[PBEsol on HSE06 geometries] h-BN [P63/mmc], C on B's site next to C on N's site, at the measured lattice, charge +1, spin 1/2, about C2v symmetry, nucleus: N with 3 B at 1.43 to 1.46 Å, 2.57 Å from the atom with the most spin, mean of 2 alike: a_iso(¹⁴N) = 0.40 MHz, axial part b of the ¹⁴N hyperfine interaction (A∥ = a_iso + 2b) = 1.49 MHz, ¹⁴N NQCC = -0.36 MHz, atomic spin population (Voronoi partitioning) = 0.029 electrons
[PBEsol on HSE06 geometries] theta-Al2O3 [C2/m], complex of O-site N and an Al vacancy, charge -3, spin 1/2, on the Al site with 4 O at a mean 1.77 Å and the O site with 3 Al at a mean 1.83 Å, about Cs symmetry, nucleus: N with 2 Al at 1.92 Å, part of the defect and with the most spin: a_iso(¹⁴N) = 28.3 MHz, axial part b of the ¹⁴N hyperfine interaction (A∥ = a_iso + 2b) = 38.2 MHz, ¹⁴N NQCC = 4.96 MHz, atomic spin population (Voronoi partitioning) = 0.861 electrons